r²SCAN run on Pd8Au3 [C2/m], (40-3) surface finished: surface energy = 1.6 J/m2
r2SCAN+rVV10 run on α-quartz beryllium difluoride (11-20) surface [P3_121] finished: surface energy = 1.0 J/m2
r²SCAN run on zeta′-Ag2Ga (11-21) surface finished: surface energy = 0.8 J/m2
r2SCAN+rVV10 run on Nb2Ir [P42/mnm], (301) surface finished: surface energy = 3.1 J/m2